DFT (PBEsol) predicts that PtCu15 [P-6m2] has a heat of formation of -0.02 eV atom⁻¹. mBEEF predicts that Cu2AgAsSeS3 [Cm] (remark: doubtful: it includes the strain energy of another functional's geometry) has a heat of formation of -0.17 eV atom⁻¹. PET-MAD-S 1.6 (machine-learned potential) gives Cs3ScF6 [Fm-3m] a heat of formation of -3.56 eV atom⁻¹. r2SCAN+D3(BJ) predicts that Nb4SSe6Te [Cm] has a heat of formation of -0.96 eV atom⁻¹. DFT (r2SCAN) gives EuNi2Ga [P63/mmc] a heat of formation of -0.41 eV atom⁻¹. PET-OMat-S (machine-learned potential) predicts that TiMoAs2 [Pmc21] has a heat of formation of -0.57 eV atom⁻¹. DFT-LDA gives BaSbTe2F [C2/m] (remark: doubtful: it includes the strain energy of another functional's geometry) a heat of formation of -1.58 eV atom⁻¹. DFT (r2SCAN) gives KHCl2 [R-3m] a heat of formation of -1.41 eV atom⁻¹. DFT (PBEsol) gives Sr2CaCl6 [C2/m] a heat of formation of -2.45 eV atom⁻¹. DFT-LDA gives Na2GaI3 [C2/c] (remark: doubtful: it includes the strain energy of another functional's geometry) a heat of formation of -1.18 eV atom⁻¹. vdW-DF-cx gives SrPdCuZn [R3m] (remark: doubtful: it includes the strain energy of another functional's geometry) a heat of formation of -0.36 eV atom⁻¹. revTPSS predicts that Tl3SbBr6 [Fm-3m] has a heat of formation of -0.73 eV atom⁻¹. PET-OMat-S (machine-learned potential) gives RuCo2GeSi2 [Amm2] a heat of formation of -0.30 eV atom⁻¹. DFT-LDA predicts that AgCoF4 [Cmmm] (remark: doubtful: it includes the strain energy of another functional's geometry) has a heat of formation of -1.65 eV atom⁻¹. DFT (r2SCAN) gives TiSSe [C2] (C2 configuration) a heat of formation of -1.15 eV atom⁻¹. SCAN predicts that Sc2PdGa2 [P4/mbm] (remark: doubtful: it includes the strain energy of another functional's geometry) has a heat of formation of -0.87 eV atom⁻¹. hybrid DFT (HSE06) predicts that VGe2 [I4/mmm] (remark: doubtful: it includes the strain energy of another functional's geometry) has a heat of formation of -0.13 eV atom⁻¹. PET-MAD-S 1.6 (machine-learned potential) predicts that MgCdZn3Se5 [Imm2] has a heat of formation of -0.96 eV atom⁻¹. PET-MAD-S 1.6 (machine-learned potential) gives Cs2InBiI6 [R3] (remark: doubtful) a heat of formation of -1.22 eV atom⁻¹. DFT (PBEsol) gives SrVAsO6 [P312] a heat of formation of -2.17 eV atom⁻¹. SevenNet-l3i5 (machine-learned potential) predicts that GaPbBi2 [Fm-3m] has a heat of formation of 0.12 eV atom⁻¹. SG4 predicts that Zr3TaSn2 [P-3m1] has a heat of formation of -0.44 eV atom⁻¹. DFT (PBEsol) predicts that CuInSeS [P-4] has a heat of formation of -0.46 eV atom⁻¹. LAK predicts that NbRuFeIn [F-43m] has a heat of formation of 0.02 eV atom⁻¹.